First-principles data

[HSE06] (O₂)_Te in free-standing monolayer 2H-MoTe₂ (remark: the defect holds the carrier little better than the perfect sheet does; such values missed their lab check): transition level above valence band (-1/-2) = 1.90 eV, transition level below conduction band (-1/-2) = -0.33 eV, transition level relative to the vacuum level (-1/-2) = -3.32 eV
[r2SCAN] Si, arsenic-carbon pair (As_Si–C_Si), most favourable atomic arrangement for each defect charge (remark: the pair may not be bound): transition level above valence band (+1/0) = 0.30 eV, pressure coefficient of the transition level's height above the valence band (+1/0) = 30 meV/GPa, pressure coefficient of the transition level's depth below the conduction band (+1/0) = -48 meV/GPa
[r2SCAN] GaN, substitutional germanium impurity at the nitrogen site (Ge_N), spin state with total moment 2 μB for defect charge +3 and 3 μB for defect charge +2 (remark: one charge is never the lowest (negative U); the same atoms are lower as another defect; the spin is unsure; one charge would lose its carrier to a band; this method missed its lab check): transition level above valence band (+3/+2) = -0.49 eV, transition level below conduction band (+3/+2) = 2.86 eV
[HSE06] sinoite (Si₂ON₂), substitutional aluminum impurity at the silicon site (Al_Si) (remark: a lower state may be missing; a charge may not be stable; the host's gap may be too narrow; not checked against measurements): transition level above valence band (+1/0) = 0.07 eV, transition level below conduction band (+1/0) = 6.52 eV
[r2SCAN+rVV10 + spin-orbit coupling] titanium atom replacing molybdenum next to a missing selenium atom in a free-standing 2H-MoSe₂ monolayer (remark: such values missed their lab check): transition level above valence band (-1/-2) = 1.45 eV, transition level below conduction band (-1/-2) = 0.01 eV, transition level relative to the vacuum level (-1/-2) = -4.03 eV
[dielectric-dependent range-separated hybrid r2SCAN] free-standing puckered SnSe ML with Bi at one Se site (remark: such values missed their lab check): transition level above valence band (+1/0) = 0.60 eV, transition level below conduction band (+1/0) = 1.59 eV, transition level relative to the vacuum level (+1/0) = -4.48 eV, transition level above valence band (0/-1) = 0.88 eV, transition level below conduction band (0/-1) = 1.31 eV, transition level relative to the vacuum level (0/-1) = -4.21 eV
[HSE06] monoclinic Ga₂O₃, substitutional platinum impurity at the gallium site (Pt_Ga), most favourable atomic arrangement for each defect charge (remark: not checked against measurements): transition level above valence band (+1/0) = 3.53 eV, pressure coefficient of the transition level's height above the valence band (+1/0) = 21 meV/GPa, pressure coefficient of the transition level's depth below the conduction band (+1/0) = 25 meV/GPa
[DD-r2SCAN] InGaZnO₄ (P2/m, No. 10), substitutional platinum impurity at the gallium site (Pt_Ga), cation-ordered structure, lowest-energy configuration for each charge state (remark: not checked against measurements): transition level above valence band (0/-1) = 3.02 eV, pressure coefficient of the transition level's height above the valence band (0/-1) = 9 meV/GPa, pressure coefficient of the transition level's depth below the conduction band (0/-1) = 14 meV/GPa
[HSE06] beta-Si₃N₄ (P6₃/m, No. 176), substitutional phosphorus impurity at the nitrogen site (P_N), most favourable atomic arrangement for each defect charge (remark: its two charges lie on unlike sites or axes; not checked against measurements): transition level above valence band (+2/0) = 1.61 eV, pressure coefficient of the transition level's height above the valence band (+2/0) = -5 meV/GPa, pressure coefficient of the transition level's depth below the conduction band (+2/0) = 19 meV/GPa
[DD-RSH-CAM] 3C-SiC (F4̄3m, No. 216), arsenic interstitial defect (Asᵢ) (remark: a lower state may be missing; a less sure level; the guest may have taken a host atom's site; this method missed its lab check): transition level above valence band (+2/+1) = 1.32 eV, transition level below conduction band (+2/+1) = 1.12 eV, transition level above valence band (+1/0) = 2.41 eV, transition level below conduction band (+1/0) = 0.04 eV
[DD-r2SCAN] ferroelectric orthorhombic HfO₂, fluorine-nitrogen pair (F_O–N_O), most favourable atomic arrangement for each defect charge (remark: its two charges lie on unlike sites or axes; not checked against measurements): transition level above valence band (0/-2) = 6.18 eV, pressure coefficient of the transition level's height above the valence band (0/-2) = 18 meV/GPa, pressure coefficient of the transition level's depth below the conduction band (0/-2) = -6 meV/GPa
[DD-RSH-CAM] CaF2 (Fm-3m), interstitial Na (remark: a lower state may be missing; the carriers may be the host's own; the host's gap may be too wide; this method missed its lab check): transition level above valence band (+1/0) = 11.99 eV, transition level below conduction band (+1/0) = 1.35 eV
[r2SCAN+rVV10] Pt adatom on freestanding monolayer 1T-HfS₂ (remark: such values missed their lab check): transition level above valence band (+2/+1) = -0.31 eV, transition level below conduction band (+2/+1) = 1.94 eV, transition level relative to the vacuum level (+2/+1) = -7.02 eV, transition level above valence band (+1/0) = 0.09 eV, transition level below conduction band (+1/0) = 1.54 eV, transition level relative to the vacuum level (+1/0) = -6.62 eV
[HSE06] zincblende GeSi, substitutional hydrogen impurity at the germanium site (H_Ge) (remark: a charge may not be stable): transition level above valence band (+1/0) = 0.09 eV, transition level below conduction band (+1/0) = 1.01 eV, transition level above valence band (-1/-2) = 0.84 eV, transition level below conduction band (-1/-2) = 0.26 eV
[G₀W₀@r2SCAN + r2SCAN relaxation energies] zincblende BP (F4̄3m, No. 216), substitutional iron impurity at the boron site (Fe_B) (remark: less sure for a partly filled d or f shell; not converged with the cell's size; not checked against measurements): transition level above valence band (+1/0) = 0.91 eV, transition level above valence band (0/-1) = 1.95 eV
[G₀W₀@r2SCAN + r2SCAN relaxation energies] diamond (C), substitutional niobium (Nb_C) (remark: less sure for a partly filled d or f shell; the host's gap may be too narrow; not converged with the cell's size; not checked against measurements): transition level above valence band (+1/0) = 2.74 eV
[HSE06 on r2SCAN geometries] extra Sr atom in FSG dielectric (SiOF) (7% F), most stable site in each amorphous cell, cell-averaged (remark: not checked against measurements; the glass is a bond-switching model): transition level above valence band (+2/0) = 5.07 eV
[HSE06] Cr substituting for W in free-standing monolayer 2H-WSe₂ (remark: such values missed their lab check): transition level above valence band (+1/0) = -0.18 eV, transition level below conduction band (+1/0) = 2.25 eV, transition level relative to the vacuum level (+1/0) = -5.65 eV, transition level above valence band (0/-1) = 1.50 eV, transition level below conduction band (0/-1) = 0.57 eV, transition level relative to the vacuum level (0/-1) = -3.97 eV
[r2SCAN+rVV10] Au on Mo's site in free-standing monolayer 2H-MoS2 (remark: such values missed their lab check): transition level above valence band (0/-1) = 1.30 eV, transition level below conduction band (0/-1) = 0.46 eV, transition level relative to the vacuum level (0/-1) = -4.86 eV, transition level above valence band (-1/-2) = 2.27 eV, transition level below conduction band (-1/-2) = -0.50 eV, transition level relative to the vacuum level (-1/-2) = -3.89 eV
[r2SCAN+rVV10 with HSE06 band edges] alpha-SnO (P4/nmm), interstitial Mg (remark: an unsure finite-size correction; a lower state may be missing; a charge may not be stable; the carriers probably lie mostly on the host's atoms; this method missed its lab check): transition level above valence band (+2/+1) = 0.14 eV, transition level below conduction band (+2/+1) = 0.14 eV
[HSE06] ScAl₇N₈ (Cm, No. 8), substitutional hydrogen impurity at the nitrogen site (H_N), at the 4b lattice site of an ordered alloy, surrounded by 3 aluminum and 1 scandium atoms averaging 1.91 Å from the site (remark: the host's gap may be too narrow): transition level above valence band (0/-1) = 4.14 eV, transition level below conduction band (0/-1) = 1.24 eV, transition level above valence band (-1/-2) = 4.77 eV, transition level below conduction band (-1/-2) = 0.61 eV
[HSE06] Dy2O3 (Ia-3), H on O's site (remark: the host's gap may be too narrow; this method missed its lab check; 4f levels left out): transition level above valence band (+1/-1) = 4.83 eV, transition level below conduction band (+1/-1) = 0.65 eV
[r2SCAN] InP, vacancy-hydrogen pair (Vac_P–Hᵢ), most favourable atomic arrangement for each defect charge: transition level above valence band (+2/0) = 0.44 eV, pressure coefficient of the transition level's height above the valence band (+2/0) = -86 meV/GPa, pressure coefficient of the transition level's depth below the conduction band (+2/0) = 171 meV/GPa
[r2SCAN+rVV10] free-standing puckered GeSe ML with O at one Se site (remark: the carrier is lower when delocalised; an unsure charge correction; such values missed their lab check): transition level above valence band (+2/0) = -0.81 eV, transition level below conduction band (+2/0) = 2.42 eV, transition level relative to the vacuum level (+2/0) = -5.80 eV
[HSE06] Sn_In defect in a free-standing InSe monolayer (remark: such values missed their lab check): transition level above valence band (+1/0) = 1.72 eV, transition level below conduction band (+1/0) = 0.55 eV, transition level relative to the vacuum level (+1/0) = -4.71 eV, transition level above valence band (0/-1) = 2.14 eV, transition level below conduction band (0/-1) = 0.13 eV, transition level relative to the vacuum level (0/-1) = -4.30 eV
[rev-vdW-DF2] Nb substitutional at the Zr site of freestanding single-layer 1T-ZrSe₂ (remark: such values missed their lab check): transition level above valence band (+1/0) = 0.21 eV, transition level below conduction band (+1/0) = 0.25 eV, transition level relative to the vacuum level (+1/0) = -5.55 eV, transition level above valence band (0/-1) = 0.48 eV, transition level below conduction band (0/-1) = -0.03 eV, transition level relative to the vacuum level (0/-1) = -5.28 eV
[r2SCAN+rVV10 + spin-orbit coupling] S adatom on freestanding monolayer 1T-SnS₂ (remark: one charge is never the lowest in HSE06 (negative U); such values missed their lab check): transition level above valence band (+2/+1) = 0.30 eV, transition level below conduction band (+2/+1) = 1.66 eV, transition level relative to the vacuum level (+2/+1) = -6.81 eV, transition level above valence band (+1/0) = 0.33 eV, transition level below conduction band (+1/0) = 1.63 eV, transition level relative to the vacuum level (+1/0) = -6.78 eV
[HSE06] WO₃ (P2₁/c, No. 14), substitutional titanium impurity at the tungsten site (Ti_W) (remark: less sure for a partly filled d or f shell; the host's gap is unsure; this method missed its lab check): transition level above valence band (+2/+1) = 0.94 eV, transition level below conduction band (+2/+1) = 2.17 eV
[r2SCAN with HSE06 band edges] B₄C (Cm, No. 8), titanium interstitial defect (Tiᵢ) (remark: a lower state may be missing; less sure for a partly filled d or f shell; a charge may not be stable; an unsure finite-size correction; the host's gap may be too narrow): transition level above valence band (+4/+3) = 0.25 eV, transition level below conduction band (+4/+3) = 3.55 eV
[DD-r2SCAN] alpha-quartz SiO₂, substitutional arsenic impurity at the silicon site (As_Si), most favourable atomic arrangement for each defect charge (remark: not checked against measurements): transition level above valence band (+1/-1) = 6.25 eV, pressure coefficient of the transition level's height above the valence band (+1/-1) = 95 meV/GPa, pressure coefficient of the transition level's depth below the conduction band (+1/-1) = 34 meV/GPa
[r2SCAN+rVV10] CH₃_N defect in free-standing single-layer h-BN (remark: one charge is never the lowest in HSE06 (negative U); such values missed their lab check): transition level above valence band (-1/-2) = 4.75 eV, transition level relative to the vacuum level (-1/-2) = -1.29 eV
[r2SCAN with HSE06 band edges] rhombohedral AlF₃, substitutional chlorine impurity at the fluorine site (Cl_F) (remark: an unsure finite-size correction; the carriers may be the host's own; a charge may not be stable; the host's gap may be too narrow): transition level above valence band (+2/+1) = 0.84 eV, transition level below conduction band (+2/+1) = 9.68 eV